Simulation summary

H6 Ir1 Rb2 Tl1 [Fm3̄m] | r2SCAN+rVV10 | magnetization M 0.00 Bohr magnetons per atom
Mg2 N4 W1 Zn1 [Pmn2₁] | DFT (PBEsol) | magnetization M 0.00 Bohr magnetons per atom